Calculated properties

At the DFT-HSE06 level, the vacancy–titanium complex (V$_\text{O}$–Ti$_\text{Zr}$) in monoclinic zirconium dioxide (charge +1, spin 1/2, on the O site with 3 Zr at a mean 2.09 Å, about C1 symmetry, nucleus: Zr with 7 O at 2.07 to 2.31 Å, 3.34 Å from the atom with the most spin) (remark: hardly checked against measurements for such a metal; the isotropic part is numerically unsure by about 3 MHz; the isotropic part lacks core polarization) shows an isotropic ⁹¹Zr HFCC of -5.85 MHz. At the PBEsol on HSE06 geometries level, Ta on Hf's site in HfZrO4 [Pc] (polar orthorhombic phase, Hf and Zr in alternate (001) planes, charge 0, spin 1/2, about C1 symmetry, nucleus: Zr with 7 O at 2.04 to 2.26 Å, 3.92 Å from the atom with the most spin) (remark: hardly checked against measurements for such a metal; the isotropic part is numerically unsure by about 3 MHz; the isotropic part lacks core polarization) shows an isotropic ⁹¹Zr HFCC of -4.16 MHz.